## 4H-silicon carbide in P6₃mc, pair made of a chlorine substitutional on carbon and a titanium substitutional on silicon, 4H polytype, charge -1, spin 1, on the quasi-cubic site of C and the quasi-cubic site of Si, about Cs symmetry, nucleus: Si with 3 C at 1.82 to 1.84 Å and 1 Cl at 2.22 Å, 3.8 Å from the atom with the most spin, mean of 2 alike
HSE06 results
remark: the isotropic part lacks core polarization
isotropic ²⁹Si hyperfine coupling a: -16.4 MHz
axial ²⁹Si hyperfine coupling b (A∥ = a + 2b): -1.56 MHz